Simulation summary

Compound  Space group  Case  Theory  Computed E$_g$ [eV]  experimental value
In$_4$GaAlP$_6$  No. 8  -  DFT-HSE06  1.91  -
AlBP$_2$  No. 156  -  HSE03  0.98  -
Ba$_3$CdF$_8$  No. 6  -  DFT-PBE  4.39  -
ZrSn$_3$O$_8$  No. 42  under 3 GPa  DFT-PBEsol  2.90  -
MoSSe  -  sheet  LDA (VWN)  0.00  -
SiGe  No. 156  +3.6% [11$\bar{2}$0] uniaxial strain  DFT-PBEsol  0.00  Si0.5Ge0.5 (alloy, amorphous): optical gap = 1.45 eV (film, hydrogenated a-Si,Ge:H, about 50 at.% Ge, glow discharge, Tauc plot)
Pt$_3$Pb$_2$TeS  No. 160  +0.75% biaxial strain parallel to (0001)  DFT-PBEsol  0.00  -
MgCdSe$_2$  No. 160  -  r2SCAN0  3.45  -
AsCl3  P212121  -1% uniaxial strain along [001]  rev-vdW-DF2  3.59  -
Rb$_5$AgTe$_3$  No. 189  -  HSE06@PBE  1.77  -
aluminium trifluoride  No. 221  -1% biaxial strain parallel to (001)  DFT (LDA)  7.72  unstrained AlF3 (R-3c): band gap = 11.0 eV (approximate value)
InGaAlAs$_3$  No. 156  -  DFT-HSE06  0.73  -